Calculated properties

Task: estimate the PBEsol on rescaled r2SCAN geometries result for a freestanding NW (wire axis ∥ [001], D = 0.82 nm) of TiSi (Pnma, no. 62) (Ti<sub>9</sub>Si<sub>9</sub> per period, 18 atoms in total).
Answer: density of states at the Fermi level 0.702 states/(eV atom)

Task: estimate the PBEsol on r2SCAN+rVV10 geometries result for a free-standing (101) film of 6 cation layers cut from polar orthorhombic (Pca21) ZrO2 (polar axis c, bare) (remark: not checked against measurements; it may have no barrier to the lower form; only metastable).
Answer: vacuum level at the polarization's positive face minus that at its negative face -1.37 eV

Task: estimate the r2SCAN+rVV10 result for the etch step *ZnBr + HBr(g) → *ZnBr-Br + H (on 1 O) (HBr splitting its H-Br bond; once the site has reacted with 1 HBr) on bare a-InGaZnO<sub>4</sub> (at a site with one Zn that starts bonded to O at 1.95, O at 2.03, O at 2.04 and Br at 2.41 Å, 1.16 nm² cell) (remark: one patch of a glass that a learned potential made).
Answer: Zn-Br distance at the transition state (a bond that the reaction forms) 3.18 Å, Br-H distance at the transition state (a bond that the reaction breaks) 1.58 Å and lower bound on the transition state's imaginary frequency 218 cm-1

Task: estimate the ωB97M-V//ωB97X-D3(BJ) result for gaseous Te(OEt)2 (name: diethoxotellurium).
Answer: Te 5p share of the orbital emptied by vertical ionization 88 %, O 2p share of the orbital emptied by vertical ionization 8 % and root-mean-square radius of the orbital emptied by vertical ionization 1.7 Å